Calculated properties

Task: estimate the r2SCAN result for La<sub>2</sub>Ta<sub>2</sub>O<sub>5</sub>Se<sub>2</sub> in I4/mmm, tetragonal.
Answer: optical absorption per unit volume of a small spherical particle in water between 400 and 700 nm 5.7 μm²/μm³ and optical absorption per unit volume of a small spherical particle in water between 700 and 1350 nm 22 μm²/μm³